Relaxed structures from a DFT study of Ge on Mg's site in MgZn7Se8 (F-43m)

They can include metastable forms and reference structures, such as a clean host or a free molecule. Learned potentials proposed many of the starting structures, and made any amorphous part.

A periodic cell (GeMg3Se32Zn28, charge +2), relaxed in r2SCAN:
64
Lattice="0 11.4043 0 -11.4043 0 0 0 0 11.4043" pbc="T T T"
Zn -2.89 2.887 0.078
Zn -8.517 8.516 0.076
Se -10.016 1.39 1.381
Se -4.294 1.429 1.429
Se -7.176 4.226 1.44
Se -1.429 4.299 1.427
Se -9.974 7.11 1.427
Se -7.104 9.975 1.427
Se -1.388 10.014 1.388
Se -4.225 7.178 1.452
Zn -2.889 0.074 2.889
Zn -5.719 2.87 2.863
Zn -0.085 2.883 2.885
Zn -8.537 5.68 2.86
Zn -2.872 5.713 2.87
Zn -11.327 8.516 2.888
Zn -5.694 8.528 2.868
Zn -8.519 11.326 2.882
Se -7.177 1.453 4.216
Se -9.951 4.222 4.216
Se -1.452 7.177 4.224
Se -4.226 9.947 4.224
Se -1.431 1.429 4.296
Se -4.277 4.276 4.276
Se -7.127 7.118 4.274
Se -9.969 9.972 4.293
Mg -5.699 0.007 5.699
Zn -8.534 2.867 5.681
Zn -2.865 2.87 5.721
Mg -11.393 5.703 5.699
Zn -5.699 5.699 5.698
Zn -8.529 8.534 5.715
Zn -2.869 8.529 5.691
Zn -11.4 11.402 5.702
Se -9.966 1.434 7.101
Se -7.12 4.279 7.117
Se -4.275 7.119 7.124
Se -1.428 9.973 7.102
Se -4.216 1.451 7.178
Se -1.44 4.223 7.177
Se -9.947 7.186 7.178
Se -7.176 9.957 7.177
Zn -8.521 0.075 8.521
Zn -11.321 2.88 8.521
Zn -5.684 2.866 8.53
Zn -8.531 5.716 8.53
Zn -2.86 5.681 8.533
Zn -5.714 8.534 8.53
Zn -0.076 8.518 8.519
Zn -2.882 11.324 8.519
Se -4.22 4.224 9.944
Se -7.177 7.184 9.945
Se -7.103 1.435 9.966
Se -1.385 1.395 10.013
Se -9.964 4.299 9.965
Se -1.428 7.11 9.973
Se -10.009 10.017 10.012
Se -4.292 9.972 9.97
Zn -8.52 2.881 11.324
Zn -2.886 8.516 11.329
Zn -11.4 5.697 11.4
Mg -5.698 5.704 11.392
Zn -5.702 11.403 11.399
Ge -0.001 11.401 11.4

A periodic cell (GeMg3Se32Zn28), relaxed in r2SCAN:
64
Lattice="0 11.4043 0 -11.4043 0 0 0 0 11.4043" pbc="T T T"
Zn -8.543 2.862 0.036
Zn -2.912 2.893 0.017
Mg -5.675 5.731 0.007
Zn -8.511 8.495 0.016
Se -4.299 1.44 1.43
Se -1.426 4.278 1.426
Se -9.965 7.108 1.429
Se -4.202 7.204 1.437
Se -7.127 9.979 1.427
Se -1.394 10.013 1.394
Se -7.133 4.273 1.461
Se -9.85 1.553 1.632
Zn -2.818 0.039 2.818
Zn -2.837 5.731 2.836
Zn -11.367 8.588 2.818
Zn -5.673 8.569 2.837
Zn -5.706 2.875 2.874
Zn -0.017 2.894 2.911
Zn -8.53 5.701 2.874
Zn -8.511 11.387 2.914
Se -1.437 7.203 4.202
Se -4.202 9.968 4.202
Se -1.43 1.44 4.298
Se -7.141 1.479 4.274
Se -9.927 4.266 4.273
Se -4.261 4.311 4.261
Se -7.095 7.146 4.261
Se -9.966 9.975 4.3
Zn -11.401 0.006 5.718
Zn -8.564 2.844 5.732
Zn -2.874 2.875 5.707
Zn -5.698 5.708 5.698
Mg -0.007 5.731 5.675
Zn -8.531 8.531 5.707
Zn -2.837 8.569 5.673
Mg -5.675 11.399 5.675
Se -4.274 1.478 7.14
Se -7.124 4.282 7.124
Se -1.462 4.273 7.133
Se -9.927 7.131 7.14
Se -4.261 7.145 7.095
Se -7.133 9.944 7.133
Se -1.427 9.979 7.127
Se -9.985 1.42 7.155
Zn -0.036 2.862 8.543
Zn -2.874 5.701 8.53
Zn -5.708 8.53 8.53
Zn -0.016 8.495 8.51
Zn -8.544 11.368 8.544
Zn -2.914 11.386 8.511
Zn -5.732 2.844 8.563
Zn -8.564 5.672 8.563
Se -1.633 1.553 9.85
Se -4.273 4.266 9.927
Se -7.141 7.131 9.927
Se -9.855 9.776 9.855
Se -7.156 1.42 9.984
Se -9.986 4.25 9.986
Se -1.429 7.108 9.965
Se -4.3 9.975 9.966
Ge -11.275 0.137 11.273
Zn -5.719 0.006 11.401
Zn -11.401 5.689 11.4
Zn -2.817 8.589 11.367

A periodic cell (GeMg3Se32Zn28, charge +1, atomic moments summing to 0.7 μB), relaxed in r2SCAN:
64
Lattice="0 11.4043 0 -11.4043 0 0 0 0 11.4043" pbc="T T T"
Zn -2.875 2.873 0.035
Zn -8.528 8.525 0.034
Se -4.283 1.427 1.423
Se -7.16 4.24 1.45
Se -1.425 4.285 1.424
Se -9.974 7.118 1.423
Se -7.117 9.976 1.424
Se -1.447 9.954 1.446
Se -9.94 1.461 1.473
Se -4.233 7.168 1.452
Zn -2.869 0.038 2.868
Zn -5.706 2.856 2.856
Zn -0.037 2.873 2.874
Zn -8.545 5.694 2.855
Zn -2.856 5.706 2.855
Zn -11.363 8.533 2.868
Zn -5.697 8.545 2.855
Zn -8.529 11.365 2.874
Se -7.164 1.458 4.236
Se -9.943 4.236 4.235
Se -1.453 7.168 4.233
Se -4.234 9.947 4.233
Se -1.424 1.427 4.283
Se -4.273 4.278 4.272
Se -7.123 7.128 4.272
Se -9.974 9.977 4.283
Mg -5.697 0.005 5.695
Zn -8.547 2.855 5.698
Zn -2.857 2.856 5.706
Mg -11.396 5.704 5.695
Zn -5.702 5.7 5.701
Zn -8.545 8.544 5.706
Zn -2.856 8.546 5.695
Zn -11.403 11.403 5.704
Se -9.973 1.427 7.119
Se -7.125 4.276 7.124
Se -4.273 7.128 7.123
Se -1.425 9.976 7.116
Se -4.237 1.459 7.163
Se -1.451 4.24 7.16
Se -9.942 7.163 7.162
Se -7.16 9.95 7.159
Zn -8.535 0.027 8.535
Zn -11.372 2.865 8.535
Zn -5.699 2.855 8.546
Zn -8.546 5.702 8.546
Zn -2.857 5.694 8.544
Zn -5.706 8.545 8.544
Zn -0.035 8.524 8.527
Zn -2.875 11.365 8.527
Se -1.474 1.461 9.939
Se -4.237 4.237 9.941
Se -7.163 7.164 9.941
Se -9.939 9.925 9.938
Se -7.12 1.428 9.972
Se -9.973 4.282 9.973
Se -1.424 7.117 9.973
Se -4.283 9.978 9.974
Ge -11.392 0.007 11.391
Zn -8.536 2.865 11.372
Zn -11.403 5.697 11.402
Mg -5.696 5.704 11.396
Zn -2.867 8.533 11.362
Zn -5.704 11.403 11.402

A periodic cell (GeMg7Se64Zn56, charge +2), relaxed in r2SCAN:
128
Lattice="-11.4043 0 11.4043 0 11.4043 11.4043 -11.4043 11.4043 0" pbc="T T T"
Zn -2.89 2.889 0.087
Zn -8.519 8.519 0.09
Zn -2.888 0.089 2.888
Zn -5.725 2.872 2.873
Zn -0.089 2.888 2.889
Zn -8.532 5.681 2.872
Zn -2.872 5.727 2.872
Zn -11.317 8.52 2.888
Zn -5.68 8.533 2.871
Zn -8.518 11.32 2.888
Se -4.277 4.276 4.277
Se -7.126 7.126 4.278
Se -9.976 9.978 4.303
Se -12.83 12.829 4.302
Zn -8.532 2.871 5.681
Zn -2.873 2.872 5.725
Zn -5.702 5.703 5.703
Zn -8.533 8.533 5.725
Zn -2.871 8.533 5.679
Zn -14.249 8.562 5.712
Zn -11.405 11.405 5.745
Mg -5.702 11.404 5.702
Zn -8.562 14.251 5.713
Mg -11.4 17.105 5.704
Se -7.127 4.276 7.128
Se -4.277 7.127 7.128
Se -12.833 9.975 7.138
Se -9.977 12.832 7.138
Se -9.954 7.159 7.161
Se -7.161 9.952 7.162
Se -15.65 12.854 7.16
Se -12.857 15.647 7.161
Zn -8.52 0.088 8.52
Zn -11.319 2.888 8.519
Zn -5.681 2.871 8.533
Zn -8.533 5.725 8.534
Zn -2.872 5.681 8.533
Zn -5.725 8.534 8.535
Zn -0.089 8.519 8.519
Zn -2.888 11.319 8.518
Zn -14.249 5.714 8.559
Zn -17.099 8.563 8.561
Zn -11.397 8.56 8.558
Zn -14.252 11.414 8.559
Zn -8.559 11.398 8.559
Zn -11.414 14.253 8.56
Zn -5.714 14.25 8.56
Zn -8.562 17.1 8.562
Se -9.945 9.945 9.946
Se -12.862 12.862 9.948
Se -9.979 4.298 9.98
Se -12.833 7.136 9.976
Se -7.159 7.158 9.955
Se -15.673 9.976 9.977
Se -4.301 9.978 9.978
Se -18.509 12.83 9.981
Se -7.137 12.832 9.977
Se -15.648 15.647 9.952
Se -9.976 15.672 9.977
Se -12.832 18.506 9.979
Zn -8.519 2.888 11.32
Zn -2.886 8.52 11.319
Zn -11.405 5.745 11.405
Zn -14.252 8.561 11.412
Zn -8.557 8.559 11.398
Zn -17.067 11.406 11.405
Mg -11.404 11.403 11.405
Zn -5.744 11.405 11.405
Ge -0.002 11.402 11.405
Zn -14.25 14.252 11.397
Zn -8.559 14.253 11.413
Mg -17.105 17.105 11.408
Zn -11.405 17.068 11.406
Mg -5.704 17.106 11.401
Se -12.831 4.299 12.83
Se -9.976 7.136 12.833
Se -18.508 9.978 12.833
Se -7.136 9.975 12.834
Se -21.421 12.789 12.793
Se -15.672 12.832 12.833
Se -4.301 12.83 12.83
Se -12.833 15.672 12.834
Se -9.977 18.506 12.833
Se -12.792 21.418 12.795
Se -15.649 7.16 12.854
Se -12.863 9.945 12.864
Se -9.946 12.862 12.863
Se -18.59 15.623 12.862
Se -7.16 15.647 12.857
Se -15.622 18.591 12.86
Zn -8.56 5.713 14.249
Zn -5.711 8.562 14.249
Zn -17.097 14.251 14.248
Zn -14.248 17.1 14.249
Zn -11.412 8.56 14.252
Zn -14.25 11.399 14.25
Zn -8.558 11.414 14.252
Zn -11.396 14.252 14.251
Se -12.854 7.159 15.649
Se -15.646 9.952 15.647
Se -18.589 12.86 15.625
Se -21.353 15.622 15.623
Se -9.951 15.647 15.649
Se -12.858 18.591 15.623
Se -15.622 21.352 15.623
Se -9.976 9.976 15.674
Se -12.832 12.832 15.673
Se -7.158 12.854 15.651
Se -15.678 15.68 15.679
Se -18.534 18.534 15.68
Zn -8.561 8.563 17.099
Zn -11.405 11.406 17.067
Zn -14.248 14.251 17.097
Zn -17.107 17.108 17.107
Mg -11.406 17.105 17.106
Mg -17.107 22.801 17.108
Se -12.832 9.978 18.508
Se -9.979 12.83 18.509
Se -18.536 15.68 18.535
Se -15.68 18.535 18.534
Se -15.624 12.86 18.589
Se -12.861 15.623 18.59
Se -21.355 18.591 18.592
Se -18.592 21.353 18.593
Se -12.793 12.791 21.421
Se -15.624 15.623 21.351
Se -18.592 18.591 21.355
Se -21.421 21.418 21.423

A periodic cell (GeMg7Se64Zn56), relaxed in r2SCAN:
128
Lattice="-11.4043 0 11.4043 0 11.4043 11.4043 -11.4043 11.4043 0" pbc="T T T"
Zn -2.872 2.868 0.023
Mg -5.697 5.687 0.013
Zn -2.901 0.001 2.899
Zn -5.715 2.859 2.861
Zn -0.022 2.872 2.875
Zn -2.865 5.718 2.865
Zn -5.713 8.559 2.854
Zn -8.554 11.408 2.858
Se -4.286 4.281 4.285
Se -7.138 7.131 4.279
Se -9.989 9.977 4.274
Se -12.845 12.83 4.284
Mg -5.707 0.006 5.708
Zn -8.557 2.854 5.702
Zn -2.862 2.859 5.713
Mg -11.396 5.684 5.717
Zn -5.713 5.71 5.71
Mg -0.012 5.688 5.699
Zn -8.563 8.56 5.704
Zn -2.856 8.557 5.708
Zn -11.414 11.405 5.705
Mg -5.704 11.394 5.708
Zn -8.554 14.25 5.703
Se -7.136 4.277 7.135
Se -4.28 7.13 7.136
Se -12.837 9.973 7.132
Se -9.983 12.826 7.13
Se -9.95 7.162 7.164
Se -7.168 9.942 7.166
Se -15.652 12.863 7.166
Se -12.87 15.645 7.171
Zn -8.515 0.007 8.514
Zn -11.394 2.862 8.546
Zn -0.001 8.522 8.525
Zn -5.703 2.854 8.555
Zn -14.256 5.696 8.557
Zn -8.56 5.711 8.558
Zn -2.853 5.705 8.559
Zn -11.41 8.554 8.557
Zn -5.708 8.557 8.56
Zn -14.26 11.404 8.556
Zn -8.558 11.404 8.557
Zn -2.857 11.401 8.556
Zn -5.702 14.249 8.555
Zn -11.408 14.252 8.558
Zn -8.55 17.098 8.552
Se -9.947 9.941 9.948
Se -12.864 12.856 9.949
Se -15.646 15.642 9.946
Se -9.984 4.282 9.984
Se -12.836 7.126 9.982
Se -7.164 7.161 9.95
Se -15.685 9.973 9.979
Se -4.277 9.974 9.988
Se -18.533 12.828 9.977
Se -7.13 12.825 9.983
Se -9.981 15.676 9.981
Se -12.834 18.536 9.985
Zn -8.536 2.874 11.391
Zn -11.414 5.709 11.415
Mg -5.713 5.687 11.396
Zn -14.262 8.554 11.408
Zn -8.556 8.553 11.409
Zn -17.109 11.401 11.405
Mg -11.407 11.396 11.408
Zn -5.706 11.403 11.414
Zn -14.256 14.251 11.406
Zn -8.558 14.252 11.407
Zn -11.408 17.105 11.406
Zn -14.296 19.923 11.416
Zn -8.53 19.93 11.399
Ge -11.403 22.73 11.425
Se -12.842 4.285 12.843
Se -9.981 7.126 12.837
Se -18.543 9.977 12.828
Se -7.131 9.972 12.838
Se -15.683 12.824 12.831
Se -4.286 12.83 12.845
Se -12.833 15.673 12.832
Se -9.987 18.538 12.832
Se -15.656 7.165 12.868
Se -12.867 9.94 12.867
Se -21.311 12.937 12.908
Se -9.948 12.856 12.865
Se -18.56 15.648 12.87
Se -7.172 15.646 12.869
Se -15.677 18.53 12.877
Se -12.992 21.253 12.984
Zn -11.408 8.553 14.261
Zn -14.258 11.402 14.257
Zn -8.555 11.403 14.26
Zn -17.109 14.249 14.259
Zn -11.407 14.251 14.255
Zn -19.961 17.101 14.258
Zn -14.261 17.096 14.262
Zn -8.562 17.112 14.255
Zn -17.114 19.947 14.261
Zn -11.42 19.926 14.291
Se -15.65 9.942 15.648
Se -9.946 15.643 15.645
Se -12.867 7.163 15.656
Se -9.978 9.972 15.685
Se -12.831 12.824 15.683
Se -18.56 12.855 15.658
Se -7.166 12.863 15.653
Se -21.349 15.649 15.658
Se -15.683 15.665 15.686
Se -18.537 18.518 15.683
Se -12.874 18.529 15.678
Se -15.678 21.327 15.679
Zn -11.405 11.4 17.107
Zn -14.257 14.249 17.111
Zn -17.107 17.099 17.108
Zn -19.958 19.947 17.105
Zn -14.26 19.947 17.114
Se -12.83 9.976 18.539
Se -9.978 12.827 18.532
Se -18.531 15.667 18.534
Se -21.346 18.534 18.545
Se -15.68 18.517 18.539
Se -18.545 21.331 18.546
Se -15.653 12.854 18.565
Se -12.867 15.643 18.567
Zn -17.105 19.946 19.958
Se -21.246 21.264 21.237
Se -12.9 12.914 21.327
Se -18.544 18.535 21.348
Se -15.654 15.646 21.352

A periodic cell (GeMg7Se64Zn56, charge +1, atomic moments summing to 0.7 μB), relaxed in r2SCAN:
128
Lattice="-11.4043 0 11.4043 0 11.4043 11.4043 -11.4043 11.4043 0" pbc="T T T"
Zn -2.878 2.877 0.038
Mg -5.703 5.699 0.004
Zn -8.528 8.528 0.034
Zn -2.879 0.039 2.879
Zn -5.715 2.859 2.862
Zn -0.039 2.878 2.878
Zn -8.546 5.692 2.86
Zn -2.862 5.714 2.862
Zn -11.369 8.529 2.876
Zn -5.693 8.544 2.861
Zn -8.53 11.37 2.876
Se -4.278 4.273 4.278
Se -7.129 7.125 4.279
Se -9.979 9.977 4.285
Se -12.83 12.828 4.287
Zn -8.548 2.856 5.695
Zn -2.862 2.86 5.715
Mg -11.401 5.7 5.702
Zn -5.706 5.699 5.706
Mg -0.003 5.699 5.704
Zn -8.546 8.544 5.714
Zn -2.861 8.543 5.693
Zn -14.252 8.557 5.708
Mg -17.105 11.402 5.702
Zn -11.405 11.404 5.722
Mg -5.702 11.397 5.703
Zn -8.556 14.253 5.71
Se -7.133 4.27 7.133
Se -4.278 7.125 7.13
Se -12.832 9.976 7.133
Se -9.977 12.83 7.132
Se -9.95 7.159 7.162
Se -7.163 9.946 7.163
Se -15.65 12.858 7.162
Se -12.862 15.645 7.163
Zn -8.526 0.037 8.525
Zn -11.368 2.877 8.529
Zn -5.695 2.856 8.549
Zn -8.549 5.711 8.549
Zn -2.861 5.692 8.546
Zn -5.714 8.544 8.546
Zn -0.035 8.527 8.527
Zn -2.876 11.369 8.53
Zn -14.253 5.711 8.555
Zn -17.1 8.557 8.555
Zn -11.402 8.556 8.556
Zn -14.254 11.409 8.557
Zn -8.557 11.402 8.557
Zn -11.409 14.253 8.557
Zn -5.711 14.254 8.556
Zn -8.556 17.101 8.556
Se -9.945 9.944 9.946
Se -12.862 12.861 9.948
Se -15.647 15.644 9.949
Se -9.982 4.283 9.982
Se -12.832 7.13 9.979
Se -7.162 7.158 9.951
Se -15.678 9.975 9.978
Se -4.285 9.977 9.979
Se -18.525 12.825 9.983
Se -7.132 12.83 9.978
Se -9.977 15.676 9.978
Se -12.829 18.523 9.98
Zn -8.528 2.878 11.367
Zn -11.408 5.722 11.408
Zn -2.877 8.528 11.368
Zn -14.254 8.557 11.408
Zn -8.556 8.556 11.402
Zn -17.089 11.402 11.408
Mg -11.404 11.402 11.405
Zn -5.723 11.404 11.405
Zn -14.253 14.252 11.402
Zn -8.558 14.253 11.409
Mg -17.105 17.104 11.403
Zn -11.405 17.088 11.405
Ge -11.402 22.804 11.404
Se -12.832 4.283 12.833
Se -9.978 7.13 12.832
Se -18.527 9.975 12.832
Se -7.132 9.975 12.832
Se -15.678 12.829 12.832
Se -4.286 12.828 12.83
Se -12.832 15.675 12.832
Se -9.979 18.523 12.83
Se -15.649 7.16 12.86
Se -12.864 9.944 12.864
Se -21.346 12.871 12.87
Se -9.947 12.861 12.863
Se -18.571 15.642 12.866
Se -7.163 15.645 12.862
Se -15.643 18.569 12.864
Se -12.875 21.343 12.874
Zn -8.556 5.711 14.253
Zn -11.409 8.557 14.254
Zn -5.709 8.557 14.252
Zn -14.253 11.402 14.252
Zn -8.557 11.409 14.254
Zn -17.1 14.254 14.253
Zn -11.402 14.253 14.253
Zn -14.252 17.102 14.252
Se -12.86 7.159 15.649
Se -15.647 9.946 15.647
Se -18.569 12.863 15.644
Se -21.347 15.642 15.643
Se -9.948 15.644 15.648
Se -12.864 18.569 15.644
Se -15.642 21.346 15.642
Se -9.978 9.975 15.678
Se -12.832 12.829 15.678
Se -7.162 12.857 15.65
Se -15.679 15.68 15.68
Se -18.532 18.532 15.68
Zn -8.556 8.557 17.099
Zn -11.408 11.402 17.089
Zn -14.253 14.254 17.099
Zn -17.107 17.108 17.106
Se -12.832 9.975 18.526
Se -9.982 12.825 18.525
Se -18.533 15.679 18.533
Se -15.68 18.532 18.532
Se -15.643 12.864 18.57
Se -12.865 15.641 18.571
Se -21.348 18.568 18.568
Se -18.569 21.346 18.57
Se -12.868 12.868 21.348
Se -15.642 15.641 21.347
Se -18.568 18.567 21.349
Se -21.337 21.338 21.336

A periodic cell (GeMg3Se32Zn28, charge +2), relaxed in HSE06:
64
Lattice="0 11.4043 0 -11.4043 0 0 0 0 11.4043" pbc="T T T"
Zn -2.878 2.876 0.077
Zn -8.525 8.524 0.076
Se -10.02 1.382 1.373
Se -4.289 1.423 1.423
Se -7.177 4.224 1.44
Se -1.424 4.293 1.422
Se -9.978 7.112 1.422
Se -4.222 7.179 1.448
Se -7.109 9.978 1.422
Se -1.379 10.023 1.379
Zn -2.881 0.073 2.88
Zn -5.711 2.86 2.855
Zn -0.08 2.876 2.877
Zn -8.543 5.689 2.855
Zn -2.861 5.707 2.86
Zn -11.327 8.522 2.879
Zn -5.697 8.539 2.86
Zn -8.526 11.324 2.875
Se -7.18 1.449 4.215
Se -9.953 4.22 4.215
Se -1.449 7.179 4.221
Se -4.223 9.951 4.222
Se -1.424 1.423 4.289
Se -4.274 4.274 4.273
Se -7.128 7.125 4.273
Se -9.977 9.977 4.288
Mg -5.698 0.007 5.697
Zn -8.542 2.859 5.689
Zn -2.857 2.86 5.711
Mg -11.394 5.704 5.697
Zn -5.701 5.699 5.7
Zn -8.54 8.544 5.71
Zn -2.861 8.54 5.695
Zn -11.402 11.402 5.702
Se -9.973 1.427 7.106
Se -7.125 4.276 7.123
Se -4.274 7.126 7.126
Se -1.423 9.977 7.107
Se -4.216 1.449 7.18
Se -1.44 4.223 7.177
Se -9.951 7.185 7.18
Se -7.177 9.96 7.176
Zn -8.526 0.075 8.525
Zn -11.324 2.875 8.525
Zn -5.691 2.859 8.54
Zn -8.541 5.71 8.54
Zn -2.856 5.69 8.541
Zn -5.71 8.544 8.54
Zn -0.077 8.524 8.525
Zn -2.876 11.324 8.525
Se -7.107 1.427 9.973
Se -1.375 1.384 10.018
Se -4.217 4.22 9.95
Se -9.973 4.294 9.973
Se -1.423 7.112 9.977
Se -7.18 7.185 9.95
Se -10.018 10.026 10.018
Se -4.288 9.977 9.976
Zn -8.526 2.875 11.324
Zn -2.878 8.523 11.328
Zn -11.402 5.699 11.401
Mg -5.698 5.704 11.393
Ge -11.403 11.403 11.401
Zn -5.702 11.402 11.401

A periodic cell (GeMg3Se32Zn28, charge +1, net moment 1 μB), relaxed in HSE06:
64
Lattice="0 11.4043 0 -11.4043 0 0 0 0 11.4043" pbc="T T T"
Zn -2.875 2.873 0.035
Zn -8.528 8.525 0.034
Se -4.283 1.427 1.423
Se -7.16 4.24 1.45
Se -1.425 4.285 1.424
Se -9.974 7.118 1.423
Se -7.117 9.976 1.424
Se -1.447 9.954 1.446
Se -9.94 1.461 1.473
Se -4.233 7.168 1.452
Zn -2.869 0.038 2.868
Zn -5.706 2.856 2.856
Zn -0.037 2.873 2.874
Zn -8.545 5.694 2.855
Zn -2.856 5.706 2.855
Zn -11.363 8.533 2.868
Zn -5.697 8.545 2.855
Zn -8.529 11.365 2.874
Se -7.164 1.458 4.236
Se -9.943 4.236 4.235
Se -1.453 7.168 4.233
Se -4.234 9.947 4.233
Se -1.424 1.427 4.283
Se -4.273 4.278 4.272
Se -7.123 7.128 4.272
Se -9.974 9.977 4.283
Mg -5.697 0.005 5.695
Zn -8.547 2.855 5.698
Zn -2.857 2.856 5.706
Mg -11.396 5.704 5.695
Zn -5.702 5.7 5.701
Zn -8.545 8.544 5.706
Zn -2.856 8.546 5.695
Zn -11.403 11.403 5.704
Se -9.973 1.427 7.119
Se -7.125 4.276 7.124
Se -4.273 7.128 7.123
Se -1.425 9.976 7.116
Se -4.237 1.459 7.163
Se -1.451 4.24 7.16
Se -9.942 7.163 7.162
Se -7.16 9.95 7.159
Zn -8.535 0.027 8.535
Zn -11.372 2.865 8.535
Zn -5.699 2.855 8.546
Zn -8.546 5.702 8.546
Zn -2.857 5.694 8.544
Zn -5.706 8.545 8.544
Zn -0.035 8.524 8.527
Zn -2.875 11.365 8.527
Se -1.474 1.461 9.939
Se -4.237 4.237 9.941
Se -7.163 7.164 9.941
Se -9.939 9.925 9.938
Se -7.12 1.428 9.972
Se -9.973 4.282 9.973
Se -1.424 7.117 9.973
Se -4.283 9.978 9.974
Ge -11.392 0.007 11.391
Zn -8.536 2.865 11.372
Zn -11.403 5.697 11.402
Mg -5.696 5.704 11.396
Zn -2.867 8.533 11.362
Zn -5.704 11.403 11.402

A periodic cell (GeMg3Se32Zn28), relaxed in HSE06:
64
Lattice="0 11.4043 0 -11.4043 0 0 0 0 11.4043" pbc="T T T"
Zn -5.714 0.002 0
Zn -8.544 2.862 0.037
Zn -2.913 2.899 0.012
Mg -5.673 5.733 0.009
Zn 0 5.693 0
Zn -8.507 8.493 0.012
Se -4.29 1.436 1.425
Se -1.428 4.277 1.428
Se -9.97 7.116 1.425
Se -4.205 7.2 1.44
Se -7.129 9.977 1.428
Se -1.386 10.02 1.386
Se -7.13 4.276 1.457
Se -9.862 1.543 1.624
Zn -2.817 0.034 2.817
Zn -2.842 5.723 2.841
Zn -11.372 8.589 2.817
Zn -5.682 8.564 2.841
Zn -5.703 2.866 2.863
Zn -0.012 2.899 2.913
Zn -8.54 5.703 2.863
Zn -8.506 11.393 2.914
Se -1.441 7.2 4.205
Se -4.206 9.965 4.206
Se -1.425 1.437 4.29
Se -7.133 1.478 4.278
Se -9.928 4.274 4.278
Se -4.265 4.299 4.265
Se -7.107 7.141 4.265
Se -9.97 9.981 4.29
Zn 0 0.002 5.713
Zn -8.56 2.846 5.728
Zn -2.863 2.866 5.703
Zn -5.7 5.705 5.7
Mg -0.009 5.733 5.673
Zn -8.54 8.542 5.703
Zn -2.842 8.564 5.682
Mg -5.673 11.397 5.673
Se -4.279 1.478 7.133
Se -7.126 4.28 7.125
Se -1.457 4.276 7.13
Se -9.928 7.128 7.133
Se -4.265 7.141 7.106
Se -7.131 9.949 7.13
Se -1.429 9.977 7.128
Se -9.986 1.42 7.151
Zn -0.038 2.862 8.544
Zn -2.863 5.703 8.54
Zn -5.704 8.542 8.54
Zn -0.013 8.493 8.507
Zn -8.544 11.369 8.544
Zn -2.914 11.393 8.506
Zn -5.729 2.846 8.56
Zn -8.561 5.676 8.56
Se -1.624 1.542 9.862
Se -4.278 4.273 9.928
Se -7.134 7.128 9.928
Se -9.864 9.784 9.863
Se -7.152 1.42 9.986
Se -9.986 4.254 9.986
Se -1.425 7.116 9.97
Se -4.291 9.981 9.97
Ge -11.277 0.131 11.277
Zn -2.817 8.589 11.372

A periodic cell (GeMg3Se32Zn28, charge +2), relaxed in DD-RSH-CAM:
64
Lattice="0 11.4043 0 -11.4043 0 0 0 0 11.4043" pbc="T T T"
Zn -2.878 2.876 0.074
Zn -8.525 8.524 0.073
Se -10.028 1.375 1.367
Se -4.289 1.422 1.422
Se -7.169 4.232 1.433
Se -1.423 4.292 1.421
Se -9.979 7.112 1.422
Se -4.23 7.172 1.442
Se -7.11 9.979 1.421
Se -1.372 10.03 1.372
Zn -2.881 0.07 2.88
Zn -5.71 2.86 2.855
Zn -0.077 2.875 2.876
Zn -8.543 5.69 2.854
Zn -2.861 5.706 2.86
Zn -11.33 8.523 2.878
Zn -5.697 8.54 2.86
Zn -8.526 11.327 2.875
Se -7.173 1.443 4.222
Se -9.959 4.227 4.223
Se -1.443 7.171 4.229
Se -4.231 9.957 4.229
Se -1.424 1.422 4.289
Se -4.274 4.273 4.273
Se -7.128 7.125 4.273
Se -9.978 9.978 4.288
Mg -5.697 0.007 5.696
Zn -8.542 2.859 5.689
Zn -2.856 2.86 5.71
Mg -11.393 5.704 5.697
Zn -5.701 5.699 5.7
Zn -8.54 8.545 5.709
Zn -2.86 8.54 5.695
Zn -11.402 11.402 5.701
Se -9.974 1.426 7.107
Se -7.125 4.275 7.124
Se -4.274 7.125 7.127
Se -1.422 9.978 7.108
Se -4.223 1.443 7.173
Se -1.434 4.232 7.169
Se -9.957 7.178 7.173
Se -7.169 9.966 7.168
Zn -8.525 0.073 8.524
Zn -11.326 2.875 8.524
Zn -5.692 2.858 8.541
Zn -8.541 5.71 8.54
Zn -2.855 5.69 8.541
Zn -5.709 8.544 8.54
Zn -0.074 8.524 8.525
Zn -2.876 11.327 8.525
Se -7.108 1.426 9.974
Se -1.368 1.376 10.026
Se -4.225 4.228 9.956
Se -9.974 4.293 9.974
Se -1.423 7.112 9.978
Se -7.173 7.177 9.956
Se -10.026 10.033 10.026
Se -4.288 9.978 9.978
Zn -8.525 2.876 11.326
Zn -2.878 8.523 11.331
Zn -11.402 5.699 11.401
Mg -5.697 5.704 11.392
Ge -11.403 11.403 11.401
Zn -5.702 11.402 11.401
